Zn2WMoN4 in P-6m2, (11-20) surface, 7.2 Å film / PBEsol / γ_surf: 2.7 J/m²
trigonal ordered CrS1.5Se0.5 in P3m1, V_Se (q = 0) center, periodic cell with 24 atoms / r²SCAN+rVV10 (remark: doubtful: the cells may be in different spin or electronic states, so their differences needn't come from the stated change) / net spin magnetisation per cell: 8 μB
NiPbF6 in R-3 / LDA / calculated width of the largest electronic gap close to EF: 0.238 eV / calculated HOMO-LUMO energy gap ΔEHL: 0.238 eV
trigonal ordered Hf0.6Zr0.4Se1.2Te0.8 in P3m1, V_Se (q = 0) center (site 1 of 6), relative to the pure elements, supercell of 45 atoms / HSE06+D3(BJ) (remark: doubtful: it includes the strain energy of another functional's geometry) / defect formation energy: 4.5 eV